Task: estimate the PBEsol result for MgGeO3 [C2/m] (-3% biaxial strain in the (001) plane).
Answer: distance from Ge to its farthest first-shell neighbor 1.724 Å and strain perpendicular to the (001) plane 2.701 %

Task: estimate the PBEsol result for monoclinic La2Mn3Ir3Ge4 [P2/m, monoclinic] (ε_biax = +1.5% in the (001) plane).
Answer: distance from Ge to its farthest first-shell neighbor 2.540 Å and strain perpendicular to the (001) plane -1.107 %

Task: estimate the r²SCAN result for GeSiCSn [Cm] (at 5 GPa).
Answer: distance from Ge to its farthest first-shell neighbor 3.079 Å and volume change -6.846 %

Task: estimate the PBE result for monoclinic ordered Sn0.25Ge0.375Si0.375 [Cm, monoclinic] (-0.5% uniaxial strain parallel to [100]).
Answer: distance from Ge to its farthest first-shell neighbor 2.659 Å and mean transverse normal strain 0.094 %

Task: estimate the PBE result for orthorhombic ordered Sn0.125Si0.375Ge0.5 [Amm2, orthorhombic] (ε_biax = -1% in the (001) plane).
Answer: distance from Ge to its farthest first-shell neighbor 2.601 Å and strain perpendicular to the (001) plane 0.708 %

Q: What does LDA give for orthorhombic ordered Ge1.5Si1.5N4 [Imm2, orthorhombic]?
A: The distance from Ge to its farthest first-shell neighbor is 1.983 Å.

Task: estimate the r²SCAN result for monoclinic SiGeP2O [P21, monoclinic] (ε_biax = +0.5% in the (010) plane).
Answer: distance from Ge to its farthest first-shell neighbor 1.828 Å and strain perpendicular to the (010) plane -0.056 %

Q: What does PBEsol give for orthorhombic ordered Ge0.25Si0.75 [Fmm2, orthorhombic] (-1% uniaxial strain parallel to [001])?
A: The distance from Ge to its farthest first-shell neighbor is 2.431 Å and the mean transverse normal strain is 0.320 %.